DFT results

| Formula | Symmetry | Case | Functional | Bader charge on Mn at the site closest to the fault plane [e] | Distance between manganese and its closest atom, for Mn on the site nearest the fault plane [Å] | QTAIM charge of Mn at a site remote from the fault [e] | Nearest-neighbor distance of Mn far from the fault [Å] | Relaxation volume far from the fault [Å^3] |
|---|---|---|---|---|---|---|---|---|
| columbium | Im3̄m, No. 229 | Mn substituting for Nb at the (112) coherent twin boundary, after a lateral shift from the ideal structure | DFT (r2SCAN) | -0.33 | 2.801 | -0.36 | 2.856 | -3.9 |